Computed values

* Na₃Sr₃Sb₂Bi (10-10) (space group #189), d_slab = 7.1 Å: DFT-r2SCAN E_vac − E_CBM 2.49 eV
* TiS3 (space group P21/m), Pd substituting for Ti, 1 in 8: vdW-DF-C09 (remark: doubtful: it includes the strain energy of another functional's geometry) substitution energy E_sub 4.73 eV
* lithium oxide (Li₂O) (space group #136), (001)-oriented surface, d_slab = 18.4 Å: r2SCAN+D4 (remark: doubtful: it includes the strain energy of another functional's geometry) surface energy γ 1.38 J/m²
* Hf4SnS3Se7 (space group P3m1): HSE06+D3(BJ) calculated max. energy gap near EF 0.961 eV, calculated HOMO-LUMO gap 0.961 eV